r2SCAN predicts that orthorhombic Al1 Sn1 Y1 (space group Cmcm) has an interband ε2 (0.5 eV) of 26, an interband ε2 (0.75 eV) of 37, an interband ε2 (1 eV) of 28, an interband ε2 (1.25 eV) of 25, an interband ε2 (1.5 eV) of 27 and an interband ε2 (2 eV) of 24.

r2SCAN predicts that tetragonal Au3 La2 Rh1 Sn4 (space group P-4m2) has an interband ε2 (0.5 eV) of 55, an interband ε2 (0.75 eV) of 33, an interband ε2 (1 eV) of 21, an interband ε2 (1.25 eV) of 22, an interband ε2 (1.5 eV) of 26 and an interband ε2 (2 eV) of 18.

r2SCAN gives tetragonal Au2 Y1 Zn6 (space group P4/mmm) an interband ε2 (3 eV) of 16 and an interband ε2 (5 eV) of 3.4.

r2SCAN predicts that tetragonal Al4 Ga3 La2 Zn1 (space group P-4m2) has an interband ε2 (3 eV) of 22 and an interband ε2 (5 eV) of 6.9.

r2SCAN predicts that orthorhombic Au1 Zn2 (space group Cmcm) has an interband ε2 (0.5 eV) of 50, an interband ε2 (0.75 eV) of 32, an interband ε2 (1 eV) of 29, an interband ε2 (1.25 eV) of 29, an interband ε2 (1.5 eV) of 25 and an interband ε2 (2 eV) of 19.

r2SCAN gives Sr5Pd2Zn5 (space group C2/m) an interband ε2 (0.5 eV) of 73, an interband ε2 (0.75 eV) of 59, an interband ε2 (1 eV) of 35, an interband ε2 (1.25 eV) of 21, an interband ε2 (1.5 eV) of 15 and an interband ε2 (2 eV) of 9.5.

r2SCAN gives Ca2AgSi3 (space group Fddd) an interband ε2 (0.5 eV) of 20, an interband ε2 (0.75 eV) of 17, an interband ε2 (1 eV) of 14, an interband ε2 (1.25 eV) of 12, an interband ε2 (1.5 eV) of 8.8 and an interband ε2 (2 eV) of 12.

r2SCAN gives rhombohedral Au2 Ca4 Rh1 (space group R-3m) an interband ε2 (3 eV) of 2.9 and an interband ε2 (5 eV) of 4.8.

r2SCAN gives orthorhombic Ag2 Au2 Zn1 (space group Cmc2_1) an interband ε2 (3 eV) of 4.8 and an interband ε2 (5 eV) of 4.0.

r2SCAN predicts that KCu4Sb2 (space group R-3m) has an interband ε2 (0.5 eV) of 5.1, an interband ε2 (0.75 eV) of 5.0, an interband ε2 (1 eV) of 5.8, an interband ε2 (1.25 eV) of 4.7, an interband ε2 (1.5 eV) of 5.2 and an interband ε2 (2 eV) of 6.8.

r2SCAN+rVV10 predicts that LaPtSb (space group P3m1) has an interband ε2 (3 eV) of 12 and an interband ε2 (5 eV) of 8.9.

r2SCAN gives Y3MgN (space group Cmmm) an interband ε2 (0.5 eV) of 37, an interband ε2 (0.75 eV) of 31, an interband ε2 (1 eV) of 23, an interband ε2 (1.25 eV) of 17, an interband ε2 (1.5 eV) of 14 and an interband ε2 (2 eV) of 16.

r2SCAN predicts that tetragonal Pt2 Ta1 Zn1 (space group P4/mmm) has an interband ε2 (0.5 eV) of 22, an interband ε2 (0.75 eV) of 31, an interband ε2 (1 eV) of 33, an interband ε2 (1.25 eV) of 35, an interband ε2 (1.5 eV) of 30 and an interband ε2 (2 eV) of 22.

r2SCAN predicts that orthorhombic Au5 Ca6 Rh1 (space group Immm) has an interband ε2 (3 eV) of 5.3 and an interband ε2 (5 eV) of 5.4.

r2SCAN predicts that orthorhombic ordered CoGa0.25Al0.75 (space group Pmmm) has an interband ε2 (0.5 eV) of 24, an interband ε2 (0.75 eV) of 22, an interband ε2 (1 eV) of 22, an interband ε2 (1.25 eV) of 21, an interband ε2 (1.5 eV) of 19 and an interband ε2 (2 eV) of 20.

r2SCAN+rVV10 predicts that monoclinic Pt1 Rh1 Te4 (space group P2/m) has an interband ε2 (3 eV) of 12 and an interband ε2 (5 eV) of 5.9.